CdHgZn2S4 (Pm), Cu substituting for Cd, 1 in 4 / GGA-PBEsol (remark: doubtful) / substitution energy E_sub 1.11 eV
rock-salt BaO (Fm-3m), As substituting for O, 1 in 16 / r2SCAN+D3(BJ) / substitution energy E_sub 5.90 eV
Al1 Cu4 Ge3 Sr2 (C222), point defect Li_Cu (site 3 of 3), on 1 of 12 sublattice sites / r²SCAN / substitution energy E_sub 0.25 eV
fcc Cu, point defect Ge_Cu, on 1 of 27 sublattice sites / PET-OMat-S (machine-learned potential) / substitution energy E_sub -0.05 eV
Ni6Zn2N (P4/mmm), Hg substituting for Zn, 1 in 8 / vdW-DF3-opt1 (remark: doubtful: it includes the strain energy of another functional's geometry) / substitution energy E_sub 1.09 eV
TaMo2CrN2 (P4mm), W substituting for Ta, 1 in 4 / MS0 (remark: doubtful: it includes the strain energy of another functional's geometry) / substitution energy E_sub 2.06 eV
Ni1 Si2 V2 (C2/m), point defect Cu_Ni, on 1 of 6 sublattice sites / MACE-MPA-0 (machine-learned potential) / substitution energy E_sub 0.95 eV
Hf2 In1 N1 (P6_3/mmc), point defect Nb_Hf, on 1 of 16 sublattice sites / HSE (remark: doubtful) / substitution energy E_sub 0.78 eV